With RPBE//rev-vdW-DF2, we obtain for the decomposition of an adsorbed EtCp ligand to adsorbed cyclo[C(CHCH₃)CHCHCHCH] and adsorbed H on Ni(111) an activation barrier from the adsorbed reactant of 0.65 eV. Calculations on the elementary step RuH₂(PF₃)₂* → RuH₂(PF₃)* + PF₃* over the Al termination of RuAl(100) covered by an additional 7.4 Al atoms per nm² (1.07 nm² surface supercell) with r2SCAN+rVV10//rev-vdW-DF2 (remark: the same calculation in rev-vdW-DF2 missed its lab check on clean surfaces' barriers) yield an activation barrier from the adsorbed reactant of 1.05 eV, a reverse activation barrier from the separately adsorbed products of 0.80 eV and an energy of the transition state less that on the clean surface, both relative to the gas of -0.79 eV. Calculations on CH₂C(C)O(ads) → CH₂(ads) + CCO(ads) on Ru(101̄1) with r2SCAN+rVV10//rev-vdW-DF2 (remark: the same calculation in rev-vdW-DF2 missed its lab check) yield an activation barrier from the adsorbed reactant of 0.80 eV. With RPBE//rev-vdW-DF2, we obtain for the reaction Ta(CH3O)* → Ta* + CH3O* on N-terminated ε-TaN(10-11) an activation barrier from the adsorbed reactant of 1.42 eV. Calculations on CHNH₂* dissociation into NH₂* and CH* on the Al/Co-terminated CoAl(110) surface with rev-vdW-DF2 (remark: this method missed its lab check) yield an activation barrier from the adsorbed reactant of 0.55 eV. Calculations on SiH₃Br_ads → SiH₂Br_ads + H_ads on silicon-terminated TaSi₂(101̄2) with rev-vdW-DF2 (remark: this method missed its lab check; it probably has a faster way to split) yield an activation barrier from the adsorbed reactant of 0.52 eV and an energy of the transition state relative to the gas-phase reactant of 0.17 eV. With optB88-vdW//rev-vdW-DF2, we obtain for the dissociation of adsorbed CH₃CHOH into adsorbed CH₂CHOH and H on Mo(110) (remark: the same calculation in rev-vdW-DF2 missed its lab check) an activation barrier from the adsorbed reactant of 0.47 eV. Calculations on the reaction Rh(acac)2* → Rh(acac)* + acac* on Si-terminated MnP-type RhSi(011) (axes b < a < c) (acac: acetylacetonate) with r2SCAN+rVV10//rev-vdW-DF2 (remark: the same calculation in rev-vdW-DF2 missed its lab check) yield an activation barrier from the adsorbed reactant of 0.58 eV. Calculations on dissociation of adsorbed SiF₄ into SiF₃* and F* on Si-terminated t-WSi₂(112) (tetragonal) with optB88-vdW//rev-vdW-DF2 (remark: the same calculation in rev-vdW-DF2 missed its lab check; DFT didn't follow the whole path) yield an activation barrier from the adsorbed reactant of 0.90 eV and an energy of the transition state relative to the gas-phase reactant of 0.61 eV. With r2SCAN+rVV10//rev-vdW-DF2, we obtain for the reaction Rh(C2H4)2(Cp)* → Rh(C2H4)(Cp)* + C2H4* on Rh(111) precovered with 1.9 (Cp) per nm² (1.57 nm² surface supercell) (remark: the same calculation in rev-vdW-DF2 missed its lab check on clean surfaces' barriers; only an estimate, as no saddle converged; the slab's lower magnetic state isn't used) an activation barrier from the adsorbed reactant of 1.19 eV and an energy of the transition state less that on the clean surface, both relative to the gas of 0.09 eV. Calculations on the reaction SiCl2F2* → SiClF2* + Cl* on Si-terminated C49-TiSi2(021) (axes a < c < b) with rev-vdW-DF2 (remark: this method missed its lab check; the saddle is mainly another motion than the bond's breaking) yield an activation barrier from the adsorbed reactant of 0.50 eV and an energy of the transition state relative to the gas-phase reactant of 0.21 eV. Calculations on the reaction Al(N(CH3)2)(Me-amd)* → Al(Me-amd)* + N(CH3)2* on Al/Ir-terminated IrAl(110) (Me-amd: N,N'-dimethylacetamidinate) with rev-vdW-DF2 (remark: this method missed its lab check) yield an activation barrier from the adsorbed reactant of 0.98 eV.